DFT results

With BEEF-vdW, we obtain for the (11$\bar{2}$0) face of rhombohedral SrGeF$_{6}$ (R$\bar{3}$m) (thickness t = 10.7 Å) a VBM depth below vacuum of 9.7 eV. With PET-OMat-S (machine-learned potential), we obtain for the (110) face of tetragonal CrCo$_{5}$Ga$_{4}$ intermetallic (P4/mmm) (thickness t = 8.0 Å) a surface energy γ of 1.5 J m⁻². With hybrid DFT (HSE06), we obtain for the (100) face of tetragonal Ni$_{3}$Fe intermetallic (P4/nmm) (thickness t = 7.3 Å) (remark: doubtful: it includes the strain energy of another functional's geometry) a surface energy γ of 1.7 J m⁻². With DFT (PBEsol), we obtain for hexagonal Co$_{3}$NiCu$_{2}$ intermetallic (P$\bar{6}$m2) a ΔE$_{f}$ of 0.1 eV per atom. With BLYP, we obtain for orthorhombic hafnium bismuth antimonide (Hf$_{4}$Bi$_{5}$Sb$_{3}$) (Fmm2) (remark: doubtful: it includes the strain energy of another functional's geometry) a ΔE$_{f}$ of 0.0 eV per atom. Experimentally, NaHoS2 (R-3m) has a = 3.949, c = 19.86 Å (α-NaFeO2 type, X-ray diffraction). Calculations on NaHoS2 (R-3m) with DFT (PBEsol) (remark: not the ground state) yield a unit-cell edge length a of 3.927 Å, a cell parameter along the c axis of 19.64 Å, a density of 4.784 g/cm³, a mean nearest-neighbour distance of 2.753 Å and a closest atom–atom distance of 2.707 Å. Calculations on an Al$_\text{i}^{0}$ center in tetragonal Mg$_{3}$Ag$_{12}$Al intermetallic (P4/mmm) (supercell size: 32 atoms) with v2-sregTM (remark: doubtful) yield a DOS within ~0.4 eV of E$_{F}$ of 0.318 states/eV per atom. With DFT (PBEsol), we obtain for cubic gold tantalum selenide (Au$_{3}$TaSe$_{4}$) (P$\bar{4}$3m) (remark: doubtful) a static dielectric constant ε$_{0}$ of 9. With DFT (r2SCAN), we obtain for K2SrZn2S4 (C2/m) a hole eff. mass (directional harmonic avg.) of 0.956 m_0. With PET-OMat-S (machine-learned potential), we obtain for TiWCu (P4/nmm) a C44 of 83.58 GPa, a Poisson's ratio (Hill) of 0.304, a v$_{L}$ (polycrystal) of 5.063 km/s, a transverse sound velocity v$_{t}$ of the polycrystalline aggregate of 2.688 km/s and a Debye temperature from elastic wave velocities of 364.3 K. With vdW-DF-cx, we obtain for a V$_\text{Cl}^{0}$ center in trigonal cobalt technetium chloride (CoTcCl$_{6}$) (P$\bar{3}$1m) (supercell size: 24 atoms) (remark: doubtful: the moment doesn't fit the electron count, so bands are partly filled on this k-mesh) a total spin moment per cell of 10.68 μ_B and a largest atomic spin magnetic moment of 2.288 μ_B. With HSE12s, we obtain for a V$_\text{Be}^{0}$ center in tetragonal beryllium cadmium selenide (BeCdSe$_{2}$) (I$\bar{4}$2d) (supercell size: 32 atoms) (remark: doubtful) a total spin moment per cell of 0.250 μ_B and a largest atomic spin magnetic moment of 0.050 μ_B. Calculations on a Li$_\text{Os}^{0}$ center in double perovskite Ba$_{2}$LiOsO$_{6}$ (supercell size: 40 atoms) with DFT (PBEsol) yield a DOS within ~0.4 eV of E$_{F}$ of 0.451 states/eV per atom. With vdW-DF3-opt1, we obtain for a Pd$_\text{Sn}$ center in stannite Cu$_{2}$ZnSnSe$_{4}$ (1 out of 4) a theoretical E$_{gap}$ (HOMO-LUMO) of 0.000 eV. Calculations on FePdNi2N (P4/mmm) with hybrid DFT (HSE06) yield a DOS within ~0.4 eV of E$_{F}$ of 0.228 states/eV per atom, a spin polarisation near the Fermi level of -74.37 % and a largest atomic spin magnetic moment of 3.152 μ_B. Calculations on Ge substituting for C in Ta2GaC MAX phase (P63/mmc) (1 in 8) with r²SCAN+SOC (remark: doubtful: it includes the strain energy of another functional's geometry) yield a substitution energy of 5.0 eV.